Computed values

When ScAlN₂ [I4₁/amd] (+1.5% equibiaxial strain in (001), other strain components zero) is calculated with AM05, the calculated band-gap energy is 0.88 eV.

When Sc₃Pt₂Zn [P4/mmm] is calculated with optB88-vdW, the average volume per atom is 18.0 Å³/atom.

We ran r²SCAN on Sc₂GaN₃ [I4/mmm] and found that its average volume per atom is 10.9 Å³/atom.

We ran BEEF-vdW on Hf₄PtS₆Se₄ [P3m1] and found that its average volume per atom is 25.0 Å³/atom.

We ran GGA-PBEsol on SnSe₃ [P4/mmm] and found that its average volume per atom is 23.8 Å³/atom.

We ran SevenNet-l3i5 (machine-learned potential) on Pb2SnNbO6 [R3m] and found that its average volume per atom is 16.3 Å³/atom.

We ran SCAN0 on InAl2NAs2 [P3m1] (+1.5% biaxial strain in the (0001) plane) and found that its calculated direct band gap is 1.010 eV, its E_strain is 4.792 meV/atom and its average in-plane stress (tensile positive) is 2.807 GPa.

We ran OFR2 on In₆SbPTe₄ [C2/m] and found that its calculated band-gap energy is 0.00 eV.